We ran r2SCAN+rVV10 on NpS2I2 (space group C2/m) and found that its in-plane m$_e$* is 17 mₑ, its electron DOS mass m$_{de}$ is 11 mₑ, its CB effective density of states at 300 K is 9.4e+20 per cm³, its CB1–CB2 separation within the CBM spin channel is 0.00 eV, its hole mass is 3.9 mₑ and its in-plane hole mass is 3.3 mₑ. We ran r2SCAN+rVV10 on monoclinic WO$_2$F$_2$ (space group Cc) and found that its in-plane m$_e$* is 0.59 mₑ, its electron DOS mass m$_{de}$ is 3.3 mₑ, its CB effective density of states at 300 K is 1.5e+20 per cm³, its energy offset of the second conduction band from the first is 0.57 eV, its hole mass is 1.7 mₑ and its in-plane hole mass is 1.2 mₑ.